Q: What does HISS give for Sn3HfSSe7 [Cm] (+1% uniaxial strain along [010], other dimensions held)?
A: The computed direct gap Eg,dir is 1.195 eV.

Q: What does PET-OMat-S (machine-learned potential) give for FeCo8 [I4/mmm] (+0.8% uniaxial strain along [100])?
A: The volume is 11 Å³ per atom.